Simulation summary

Calculations on CoCu$_2$LaRa$_2$O$_7$ (Pmmm, no. 47) with r2SCAN+U yield a nearest neighbours (Co–O) of 1.79 Å, a nearest neighbours (Cu–O) of 1.97 Å, a nearest neighbours (La–O) of 2.52 Å and a nearest neighbours (Ra–O) of 2.82 Å.
Calculations on C$_{11}$H$_{14}$ClNO$_3$S (P$\bar{1}$, no. 2) with r2SCAN+rVV10 shifted to the HSE06 gap yield a refractive index at long wavelengths of 1.69, an electronic permittivity of 2.87, a refractive index at 589 nm of 1.72, a birefringence at long wavelengths of 0.195, a birefringence at 589 nm of 0.221 and a Abbe number of 32.
With r2SCAN+rVV10 shifted to the HSE06 gap, we obtain for PdH$_2$S$_4$O$_{14}$ (P2$_1$/c, no. 14) an onset of direct absorption at 1 per μm of 4.31 eV, a calculated onset above band gap of 0.88 eV, an onset of direct absorption at 10 per μm of 4.95 eV, a direct absorption at 589 nm of 0.00 per μm and an efficiency of an ideal solar cell 0.5 μm thick by direct absorption of 0.0 %.
Calculations on Ti5Ru4Cu (P4/mmm) with r2SCAN yield an interband ε2 (3 eV) of 26 and an interband ε2 (5 eV) of 13.
With r2SCAN, we obtain for AgPt$_2$Pd (P4/mmm, no. 123) a colour CIELAB (L*) of 87, a colour CIELAB (a*) of 1, a colour CIELAB (b*) of 3 and a colour CIELAB (C*) of 3.
With HSE06, we obtain for LuNb3(PO4)6 (R3) a calculated band gap of 4.59 eV.
Calculations on SnMnMgO$_4$ (Imma, no. 74) with r2SCAN+U shifted to the HSE06 gap yield a refractive index at long wavelengths of 1.86, an electronic permittivity of 3.47, a refractive index at 589 nm of 1.90, a birefringence at long wavelengths of 0.032, a birefringence at 589 nm of 0.034 and an onset of direct absorption at 1 per μm of 3.45 eV.
With HSE06, we obtain for FeCaGe$_2$O$_6$ (P2$_1$/c, no. 14) a calculated least direct gap of 2.30 eV.
With r2SCAN+rVV10, we obtain for Sn$_2$BiTe$_3$ (Immm, no. 71) a shear modulus of 13.9 GPa, a Young's modulus of 38.0 GPa, a Poisson ratio of 0.37, a density of 7.17 g/cm³, a hydrostatic bulk modulus of 47.6 GPa and a universal anisotropy index of 22.
Calculations on Ga$_6$Rh$_4$Ca (P$\bar{6}$m2, no. 187) with r2SCAN yield a mean Bader charge (Ca) of 1.41 e, a mean Bader charge (Rh) of -0.95 e and a mean Bader charge (Ga) of 0.40 e.
Calculations on Rh$_3$Ru$_2$ (C2/m, no. 12) with r2SCAN (remark: metallic, and in good metals electrons carry most of the heat) yield a bulk over shear modulus of 1.61, a longitudinal sound speed of 6.68 km/s, a transverse sound speed of 3.89 km/s, a mean sound speed of 4.32 km/s, a Debye temperature of 538 K and a minimum lattice thermal conductivity of 1.4 W/(m K). In the lab, Rh0.6Ru0.4 (alloy) shows a Debye temperature of 527.9 K (calorimetric, from 1.4 to 4.2 K data, low-temperature specific heat).
With r2SCAN, we obtain for CuGe$_{13}$Si$_{17}$P (Pm, no. 6) an electrons per atom (filled shells, Si 3p) of 2.7, a band centre from the Fermi level (filled shells, Si 3p) of -3.94 eV, an electrons per atom (filled shells, P 3p) of 3.7 and a band centre from the Fermi level (filled shells, P 3p) of -4.04 eV.
Calculations on Cu$_4$Pt$_4$Pd (I4/mmm, no. 139) with r2SCAN yield a resistivity times mean free path along worst axis of 10.4 ×10⁻¹⁶ Ω m².
Calculations on UCu2Ge2 (I4/mmm) with r2SCAN yield a field gradient Vzz (Cu) of -1.37 ×10²¹ V/m², a field gradient's asymmetry (Cu) of 0.44, a quadrupole coupling size (Cu) of 7.28 MHz, a highest NQR line (Cu) of 3.76 MHz, a field gradient Vzz (Ge) of 8.80 ×10²¹ V/m² and a field gradient's asymmetry (Ge) of 0.10.
Calculations on Cu3(PO4)2·H2O (C2/c) with HSE06 yield a calculated least direct gap of 3.72 eV.
With r2SCAN+rVV10, we obtain for BiRb$_7$O$_2$ (Cmmm, no. 65) a nearest neighbours (Rb–O) of 2.78 Å and a nearest neighbours (Rb–Bi) of 3.86 Å.